crystal  symmetry  case  method  result
Pd6PtFe  P4/mmm  -  PBE  magnetic moment per atom 0.61 Bohr magnetons per atom
MoWSe4  -  freestanding sheet, ΔL/L0 = +1.5% along the in-plane direction orthogonal to a shortest lattice vector, other dimensions clamped  GFN1-xTB (tight binding)  energy difference ΔE with respect to the unstrained lattice 2.001 meV per atom; uniaxial stress (tension positive) 1.308 N/m